Calculated properties

## bare (111) face of copper, reaction HfCl4 → HfCl3* + Cl* at a full inhibitor layer of trichloro(propyl)silane (bound by Si(nPr)Cl3 → SiC3H7Cl2* + Cl*; 2.0 per nm²), less one molecule per cell,, simulation cell cross-section 1.48 nm²
r2SCAN+rVV10 results
partial charge of the reacting Cu atom at the transition state from Bader analysis: 0.02 e
partial charge of the reacting Hf atom at the transition state from Bader analysis: 2.20 e
partial charge of the reacting Cl atom at the transition state from Bader analysis: -0.58 e